Calculated properties

Crystal	Symmetry	System	Theory	Remark	Result	expt.
ScNi2B2	I4/mmm	-	r2SCAN+SOC	-	magnetic anisotropy energy -0.0087 meV per magnetic atom	-
Cs2Sc2UTe6	C2/m	-	r2SCAN+rVV10 shifted to the HSE06 gap	-	computed onset above band gap 0.13 eV; onset of direct absorption at 10 per μm 2.64 eV; direct absorption at 589 nm 0.89 per μm; efficiency of an ideal solar cell 0.5 μm thick by direct absorption 19.4 %	-
Ba6Hf5S16	I4/mmm	-	HSE06+SOC	-	undoped Seebeck coefficient (600 K) -771 μV/K	-
Sc4AuZn3	P4/mmm	-	DFT-r2SCAN	-	field gradient Vzz (Au) 0.99 ×10²¹ V/m²; field gradient's asymmetry (Au) 0.00	-
PbTi4(PO4)6	R-3	holes	HSE06+SOC	-	Seebeck coefficient at 300 K (doping 1e+18 per cm³) 598 μV/K; Seebeck coefficient at 300 K (doping 1e+19 per cm³) 401 μV/K; Seebeck coefficient at 300 K (doping 1e+20 per cm³) 212 μV/K	-
Ca2IrAl	R3m	193Ir Mössbauer parameters	r2SCAN+rVV10	-	quadrupole splitting (Ir) 0.81 mm/s; field gradient Vzz (Ir) 5.28 ×10²¹ V/m²; field gradient's asymmetry (Ir) 0.00	-
Rh2IrPt	R-3m	193Ir Mössbauer spectrum	DFT-r2SCAN	-	quadrupole splitting (Ir) 0.62 mm/s; field gradient Vzz (Ir) 4.03 ×10²¹ V/m²; field gradient's asymmetry (Ir) 0.00	-
FrIrF6	C2/m	-	DFT-r2SCAN	-	field gradient Vzz (Ir) 45.5 ×10²¹ V/m²; field gradient's asymmetry (Ir) 0.08; quadrupole coupling size (Ir) 898 MHz; highest NQR line (Ir) 449 MHz	-
α-germanium monotelluride	R3m	-	r2SCAN, Reuss's bound, as under hydrostatic pressure	-	bulk modulus 28 GPa	bulk modulus = 49.9 GPa
glassy TiO2	-	Ni substitutional on Ti, site-to-site average	DFT-r2SCAN	the same calculation in HSE06 failed its lab check; a learned potential made the glass	transition level above valence band (-1/-2) 1.31 eV; transition level above valence band (-2/-3) 3.04 eV	-
WCo5Pt6	Cmmm	-	DFT-r2SCAN	-	field gradient's asymmetry (W) 0.01	-
TbHg(100) [Pm-3m]/MgAl2O4(100) [Fd-3m]	-	-	r2SCAN+rVV10	this method failed a lab check: work of separation	work of separation 2.04 J/m²	-